DFT results

InGaZnO4 in a low-density amorphous state at 5.53 g/cm³, O atom (of a hydroxyl; neighbours Zn at 2.09 Å (which has 4 O), Ga at 2.11 Å (5 O), In at 2.15 Å (5 O); H at 0.993 Å; 0.99 Å from the defect) at interstitial H (charge +1; as a hydroxyl; nearest metals Zn at 2.5 Å, In at 2.6 Å, Zn at 2.6 Å, Ga at 2.7 Å and Zn at 2.9 Å) by LAK ΔSCF on r2SCAN geometries (remark: a learned potential made the glass; the structure isn't a minimum in HSE06; includes a lasting rearrangement of the glass; without the cell's charged background, about 0.2 eV higher per unit of positive charge) => core-level O 1s binding-energy shift (relative to its element's mean in the defect-free film) 1.56 eV
Ru(0001) (clean surface), O atom (in CHO2; bonded to C, and to Ru of the surface) of reacted HCOOH (split into CHO2 (on Ru) and H (on Ru)), 0.99 nm⁻² coverage by r2SCAN ΔSCF on r2SCAN+rVV10 geometries (remark: not checked against measurements; other products may be lower) => core-level O 1s binding-energy shift (relative to O bonded to C in gaseous HCOOH, after adding the adsorbate-free surface's work function) -2.77 eV, initial-state part of the O 1s shift (relative to O bonded to C in gaseous HCOOH, after adding the adsorbate-free surface's work function) 1.40 eV, final-state (screening) part of the O 1s shift (relative to O bonded to C in gaseous HCOOH, after adding the adsorbate-free surface's work function) -4.17 eV
α-cristobalite SiO2(101) with 4.9 Si-CH3 per nm², O atom (in C5H8O2; bonded to H and C; donating an H bond to O) of reacted acetylacetone (enol) (turned into C6H11O2 (with CH3 from the slab, on Si)), coverage 0.61 per nm² by PBEsol ΔSCF on r2SCAN+rVV10 geometries (remark: not checked against measurements; other products may be lower) => core-level O 1s binding-energy shift (relative to O bonded to H and C in gaseous Hacac) -0.99 eV
β-gallium(III) oxide, Te atom occupying an O lattice site (Te_O), charge 0, on the O site with 3 Ga at 1.84 to 1.94 Å, atom: O with 4 Ga at 1.90 to 2.13 Å, 2.9 Å from the defect by HSE06 ΔSCF on r2SCAN geometries (remark: such values missed their lab check) => core-level O 1s binding-energy shift (relative to the same site in the perfect crystal) -0.47 eV, core-level O 1s binding-energy shift (relative to the mean over O's sites in the perfect crystal) -0.37 eV
bixbyite indium(III) oxide [No. 206], Si-vacancy pair (Si_In–V_In), charge -2, on the In site with 6 O at 2.18 Å and the In site with 6 O at 2.13 to 2.23 Å, atom: O with 1 Si at 1.63 Å and 2 In at 2.13 to 2.41 Å, 1.6 Å from the defect by r2SCAN ΔSCF (remark: such values missed their lab check) => core-level O 1s binding-energy shift (relative to the perfect crystal) -0.22 eV, initial-state part of the O 1s shift (relative to the perfect crystal) -0.91 eV, final-state (screening) part of the O 1s shift (relative to the perfect crystal) 0.69 eV
baddeleyite-type hafnia, Zr-vacancy pair (Zr_Hf–V_O), charge 0, on the O site with 4 Hf at 2.14 to 2.25 Å, atom: O with 3 Hf at 2.16 to 2.21 Å and 1 Zr at 2.22 Å, 2.2 Å from the defect by PBEsol ΔSCF on r2SCAN geometries (remark: such values missed their lab check) => core-level O 1s binding-energy shift (relative to the same site in the perfect crystal) 0.04 eV, core-level O 1s binding-energy shift (relative to the mean over O's sites in the perfect crystal) 0.28 eV
β-Si3N4 (0001) facet functionalized with NH2 at 6.0/nm² and NH at 6.0/nm², O atom (bonded to C and Ti; accepting an H bond from N; one of 4 alike) of intact adsorbed Ti(OiPr)4, 0.67 nm⁻² coverage by HSE06 ΔSCF on r2SCAN+rVV10 geometries (remark: not checked against measurements) => core-level O 1s binding-energy shift (relative to O bonded to C and Ti in gaseous Ti(OiPr)4) -1.71 eV
amorphous SiO2 with an amorphous HfO2 overlayer, O atom (bonded to 2 Si at 1.62 to 1.69 Å and 1 Hf at 2.40 Å; 2.5 Å from the defect's centre; 0.8 Å into the amorphous SiO2 from the interface) at an O vacancy with added F (charge +1; 0.1 Å into the amorphous HfO2 from the interface) in a stack by r2SCAN ΔSCF on HSE06 geometries (remark: atoms' shifts narrowly missed their lab check; one small model of the interface; includes this model's interface dipole) => core-level O 1s binding-energy shift (relative to the mean line inside the amorphous HfO2 without the defect) 3.05 eV